Simulation summary

Compound	Symmetry	Case	Method	Remark	Result
rhombohedral ordered Cs0.5Na0.5H	R-3m	-	revTPSS	doubtful	m_h* (harmonic average over directions) 0.849 m_e
Ru	-	-3.6% biaxial (11-20) strain at constant perpendicular cell length	WC	-	lowest zone-center optical phonon frequency (negative if imaginary) 228.0 cm⁻¹